lanthanum iridium hydride LaIrH6 [#166] | DFT (r2SCAN) | volume per atom: 9.7 Å^3/atom
chromium rhenium osmium boride Cr2ReOsB2 [#42] | DFT (r2SCAN) | volume per atom: 10.7 Å^3/atom
Heusler PbPd2Y [#225] | DFT (r2SCAN) | net magnetic moment μ: 0.00 μB/atom
Na2Mg3C6Cl8 [P-3m1] | a learned potential, Reuss's bound at 300 K, on a structure that the potential relaxed and DFT didn't | MLFF Reuss bound on the bulk modulus at T = 300 K: 25.8 GPa